First-principles data

Q: What does r2SCAN+U give for FeCoP4O12 [#15]?
A: The occupation n_2p per O atom is 4.8 and the mean energy of the filled oxygen 2p states measured from the valence band edge is -5.12 eV.

Task: estimate the r2SCAN result for Zn3TiZr12 [#123].
Answer: occupation n_4d per Zr atom 3.3, band center ε_4d − EF of occupied Zr states -1.37 eV, occupation n_3d per Ti atom 2.7, band center ε_3d − EF of occupied Ti states -1.20 eV, occupation n_3d per Zn atom 9.9 and band center ε_3d − EF of occupied Zn states -6.79 eV

Q: What does r2SCAN give for Ti2VMo [F-43m]?
A: The occupation n_3d per Ti atom is 2.9, the band center ε_3d − EF of occupied Ti states is -1.45 eV, the occupation n_3d per V atom is 3.9, the band center ε_3d − EF of occupied V states is -1.56 eV, the occupation n_4d per Mo atom is 5.5 and the band center ε_4d − EF of occupied Mo states is -1.85 eV.

Task: estimate the r2SCAN result for Sc4RuGa3 [Pmm2].
Answer: occupation n_3d per Sc atom 1.8, band center ε_3d − EF of occupied Sc states -1.60 eV, occupation n_4d per Ru atom 7.5, band center ε_4d − EF of occupied Ru states -2.06 eV, occupation n_4s per Ga atom 1.2 and band center ε_4s − EF of occupied Ga states -6.59 eV

Task: estimate the r2SCAN result for In4Sc [#87].
Answer: occupation n_3d per Sc atom 1.9, band center ε_3d − EF of occupied Sc states -1.49 eV, occupation n_5s per In atom 1.2, band center ε_5s − EF of occupied In states -5.11 eV, occupation n_5p per In atom 2.0 and band center ε_5p − EF of occupied In states -3.41 eV

Task: estimate the r2SCAN result for V2CuTe4 [#6].
Answer: occupation n_3d per Cu atom 9.8, band center ε_3d − EF of occupied Cu states -2.64 eV, occupation n_3d per V atom 3.8, band center ε_3d − EF of occupied V states -1.44 eV, occupation n_5s per Te atom 1.8 and band center ε_5s − EF of occupied Te states -11.14 eV

Task: estimate the r2SCAN result for PdAgSn2 [P-3m1].
Answer: occupation n_4d per Pd atom 9.3, band center ε_4d − EF of occupied Pd states -3.57 eV, occupation n_4d per Ag atom 9.8, band center ε_4d − EF of occupied Ag states -5.24 eV, occupation n_5s per Sn atom 1.6 and band center ε_5s − EF of occupied Sn states -7.23 eV

Task: estimate the r2SCAN result for SnPdRh2 [#139].
Answer: occupation n_5p per Sn atom 2.5 and band center ε_5p − EF of occupied Sn states -4.09 eV

Task: estimate the r2SCAN+rVV10 result for RbKUS4 [Cmcm].
Answer: occupation n_4p per Rb atom 6.0, mean energy of the filled rubidium 4p states measured from the valence band edge -10.12 eV, occupation n_3p per K atom 6.0, mean energy of the filled potassium 3p states measured from the valence band edge -13.25 eV, occupation n_6d per U atom 3.0 and occupation n_5f per U atom 2.8

Q: What does r2SCAN give for PtMoZr2 [#123]?
A: The occupation n_4d per Zr atom is 3.0, the band center ε_4d − EF of occupied Zr states is -2.23 eV, the occupation n_4d per Mo atom is 5.4, the band center ε_4d − EF of occupied Mo states is -1.51 eV, the occupation n_5d per Pt atom is 8.9 and the band center ε_5d − EF of occupied Pt states is -3.92 eV.

Q: What does r2SCAN give for FrAgN2O6 [#12]?
A: The occupation n_4d per Ag atom is 9.9, the mean energy of the filled silver 4d states measured from the valence band edge is -1.22 eV, the occupation n_2p per N atom is 1.8, the mean energy of the filled nitrogen 2p states measured from the valence band edge is -8.25 eV, the occupation n_2p per O atom is 4.5 and the mean energy of the filled oxygen 2p states measured from the valence band edge is -3.74 eV.

Q: What does r2SCAN give for Tl4SrZn3F12 [Im-3m]?
A: The occupation n_2p per F atom is 5.7 and the mean energy of the filled fluorine 2p states measured from the valence band edge is -2.43 eV.